| Compound | Symmetry | System | Functional | Remark | Result |
|---|---|---|---|---|---|
| 4H-SiC | P63mc | Al on Si's site next to F on C's site, 4H polytype, charge +2, on the C site with 4 Si at 1.89 Å and the Si site with 4 C at 1.89 to 1.90 Å, atom: Al with 3 C at 1.92 to 1.93 Å and 1 F at 2.02 Å, part of the defect | PBEsol ΔSCF on r2SCAN geometries | such values missed their lab check, which had only other elements | Al 2p core-level shift with respect to Al_Si in the -1 charge state 2.19 eV |
| Al2O3 on As-terminated In0.5Ga0.5As(001) | - | Al atom (bonded to 1 F at 1.77 Å, 4 O at 1.94 to 2.29 Å and 1 As at 2.58 Å; bonded to the added F; 1.3 Å into the amorphous Al2O3 from the interface) at an As dangling bond (backed by one Al, one Ga and one In) with added F (charge -2; 0.1 Å into the In0.5Ga0.5As from the interface) in a stack | PBEsol ΔSCF on HSE06 geometries | atoms' shifts narrowly missed their lab check; one small model of the interface; the alloy is an ordered stand-in; the passivant doesn't stay bonded at the defect; the defect has rebonded away from its first site; the frozen core made Al's shifts 12% off in test molecules | defect-induced shift in the Al 2p binding energy of the same atom -0.60 eV; Al 2p initial-state shift referenced to the same atom without the defect -0.66 eV; final-state component of the Al 2p CLS vs. the same atom in the defect-free cell 0.06 eV |
| Al₂O₃ on (0001) Al₀.₂₅Ga₀.₇₅N | - | Al atom (bonded to 4 O at 1.75 to 1.84 Å; 2.2 Å from the defect's centre; 4.1 Å into the amorphous Al2O3 from the interface at the Ga face (0001) of Al0.25Ga0.75N) at an O vacancy (charge +2; 3.6 Å into the amorphous Al2O3 from the interface at the Ga face (0001) of Al0.25Ga0.75N) in a stack | r2SCAN ΔSCF on HSE06 geometries | atoms' shifts narrowly missed their lab check; one small model of the interface; the glass has partly ordered; includes a wider rearrangement of the stack; the frozen core made Al's shifts 12% off in test molecules; includes this model's interface dipole | Al 2p BE shift (reference: mean line position inside defect-free Al₀.₂₅Ga₀.₇₅N) 2.62 eV |